Calculated properties

compound & symmetry & system & theory & result \\
\hline
monoclinic As$_{2}$Se$_{3}$ & C2/m, #12 & Se on the As site, site 4i at 0.12 0 0.43 & hybrid DFT (HSE06) & ZPL energy for electron capture by the +1 charge state 0.56 eV; Franck–Condon shift for electron capture at charge +1 0.62 eV; average phonon energy ⟨ħω⟩ for electron trapping at a defect of charge +1 12 meV; lower-bound Huang-Rhys factor for capture of an electron by the defect with charge +1 52.0; classical barrier for electron capture by multiphonon emission at a center of charge +1 0.00 eV \\
delta-GaSe & P6$_{3}$mc, #186 & S dopant on a Se site, site 2a at 0 0 0.21, in the growth that favours it most & r²SCAN+rVV10 with HSE06 band edges & E$_{f}$(q = 0, E$_{F}$ = E$_{VBM}$) 0.07 eV \\